{"compound": "ScGeO(001) slab", "space_group": "P4/nmm", "method": "GGA-PBEsol", "work function [eV]": 4.85}
{"compound": "Heusler Ni₂NbAl(110) slab", "system": "spin-restricted", "method": "r²SCAN", "work function [eV]": 4.33}
{"compound": "Li₅Ga₂Al₂(0001) slab", "space_group": "P-3m1", "method": "GGA-PBEsol", "work function [eV]": 2.68}
{"compound": "Hf₂TiN₃(110) slab", "space_group": "I4/mmm", "method": "r²SCAN", "work function [eV]": 2.22}
{"compound": "TiV₂(11-20) slab", "space_group": "P-3m1", "method": "r2SCAN+rVV10", "work function [eV]": 4.49}
{"compound": "CsNdCuTe₃(131) slab", "space_group": "Cmcm", "method": "r2SCAN+rVV10", "work function [eV]": 4.15}
{"compound": "TiTaB2", "space_group": "P21/m", "system": "(210) surface", "method": "r²SCAN", "work function [eV]": 4.36}
{"compound": "WGe₂(001) slab", "space_group": "I4/mmm", "method": "r²SCAN", "work function [eV]": 4.58}
{"compound": "Hf5Mo3O", "space_group": "P4/mmm", "system": "(113) surface", "method": "GGA-PBEsol", "work function [eV]": 3.82}
{"compound": "Mn5Si3-type Zr₅Si₃(0001) slab", "method": "r²SCAN", "work function [eV]": 3.24}
{"compound": "Na₂BaO(110) slab", "space_group": "I4/mmm", "method": "r²SCAN", "work function [eV]": 2.12}
{"compound": "Ti5C4O", "space_group": "I4/m", "system": "(310) surface", "method": "r²SCAN", "work function [eV]": 3.61}
{"compound": "Sc2Cd2O", "space_group": "P4/nmm", "system": "(102) surface", "method": "r2SCAN+rVV10", "work function [eV]": 3.50}
{"compound": "SnTe₂(01-12) slab", "space_group": "P-3m1", "method": "r2SCAN+rVV10", "work function [eV]": 5.08}
{"compound": "PdV₂S₆(40-1) slab", "space_group": "C2/m", "method": "r2SCAN+rVV10", "work function [eV]": 5.89}
{"compound": "CoPtP₄(001) slab", "space_group": "P2₁/c", "system": "spin-restricted", "method": "r²SCAN", "work function [eV]": 4.93}